DFT (PBE) predicts that InAl3O6 [Cm] (+1% biaxial strain in the (001) plane, other dimensions held) (remark: doubtful) has a hole effective mass mh* harmonically averaged over directions of 3.447 mₑ.

PBE+D3(BJ) predicts that ZnSnO2 [P4mm] (remark: doubtful) has a hole effective mass mh* harmonically averaged over directions of 1.094 mₑ.

DFT (PBE) predicts that CaSrZr2O6 [P4/mmm, no. 123] (remark: doubtful) has a hole effective mass mh* harmonically averaged over directions of 1.299 mₑ.

r2SCAN meta-GGA predicts that La4Y2O9 [C2/m] (at 10 GPa) has a hole effective mass mh* harmonically averaged over directions of 1.561 mₑ.

mBJ predicts that Ba2SrTi3O9 [Amm2, no. 38] (remark: doubtful) has a hole effective mass mh* harmonically averaged over directions of 1.423 mₑ.

DFT (PBEsol) predicts that HfWO5 [Pmn2_1, no. 31] (remark: doubtful) has a hole effective mass mh* harmonically averaged over directions of 1.478 mₑ.

DFT (PBE) gives Al2NP [P-6m2] (remark: doubtful) a hole effective mass mh* harmonically averaged over directions of 1.210 mₑ.

r2SCAN meta-GGA predicts that cadmium chromium sulfide thiospinel ((001) biaxial strain, ε = +2.25%) (remark: doubtful) has a hole effective mass mh* harmonically averaged over directions of 2.508 mₑ.

mBJ predicts that SrTi2GeO6 [P4/mmm] (at 4 GPa) (remark: doubtful) has a hole effective mass mh* harmonically averaged over directions of 1.394 mₑ.

DFT-LDA predicts that CdMgSSe [P3m1] (+1.5% uniaxial strain along [1-100]) has a hole effective mass mh* harmonically averaged over directions of 0.379 mₑ, a strain energy of 0.785 meV atom⁻¹ and a σ (uniaxial, tension positive) of 0.689 GPa.

DFT (PBE) predicts that cadmium selenide [P6_3mc, no. 186] (cell parameters taken from CdS) has a hole effective mass mh* harmonically averaged over directions of 0.194 mₑ. In the lab, unstrained CdSe (wurtzite, P63mc) shows a hole mass of 0.63 m_e (density-of-states, valence band v1).

PBE+D3(BJ) gives MgCu2SnS4 [I-4, no. 82] (+1.5% [001] uniaxial strain, lateral dimensions fixed) a hole effective mass mh* harmonically averaged over directions of 0.330 mₑ.

DFT (PBE) gives GeHf5N8 [I-4, no. 82] a hole effective mass mh* harmonically averaged over directions of 1.632 mₑ.

vdW-DF-C09 predicts that ordered W0.5Mo0.5O3 [Cmm2, no. 35] (+1% uniaxial deformation along [100]) (remark: doubtful) has a hole effective mass mh* harmonically averaged over directions of 1.805 mₑ.

r2SCAN meta-GGA gives B1 aluminum nitride a hole effective mass mh* harmonically averaged over directions of 0.576 mₑ.

MS2 predicts that Ba2ZrSnO6 [P4/mmm, no. 123] (remark: doubtful) has a hole effective mass mh* harmonically averaged over directions of 1.335 mₑ.

PBE+D3 predicts that SiCO4 [C2221] (-2.4% uniaxial strain along [001]) has a hole effective mass mh* harmonically averaged over directions of 1.909 mₑ.

r2SCAN meta-GGA predicts that ScGe2SbS5 [P3m1, no. 156] has a hole effective mass mh* harmonically averaged over directions of 0.808 mₑ.

PBEsol+D3(BJ) predicts that antimony triiodide [R-3, no. 148] (cell parameters taken from AsI3) has a hole effective mass mh* harmonically averaged over directions of 0.912 mₑ.

GLLB-SC gives InGa2Al3P6 [Pm] (+0.5% biaxial strain in the (010) plane) a hole effective mass mh* harmonically averaged over directions of 0.364 mₑ.

vdW-DF-C09 gives Ga4Al2P5Sb [Cm, no. 8] ((010) biaxial strain, ε = +0.8%) a hole effective mass mh* harmonically averaged over directions of 0.197 mₑ.

r2SCAN meta-GGA predicts that K2TaVO6 [P4/mmm, no. 123] (remark: doubtful: the gap is so narrow that the bands may be inverted) has a hole effective mass mh* harmonically averaged over directions of 1.688 mₑ.

DFT (PBE) gives HfMoO5 [Pm] (-1.5% biaxial strain in the (001) plane) a hole effective mass mh* harmonically averaged over directions of 1.988 mₑ, a strain energy of 4.607 meV atom⁻¹ and a mean in-plane normal stress in the tension-positive convention of -3.525 GPa.

r2SCAN meta-GGA predicts that Cs2SnBr3I3 [R3m, no. 160] has a hole effective mass mh* harmonically averaged over directions of 0.862 mₑ.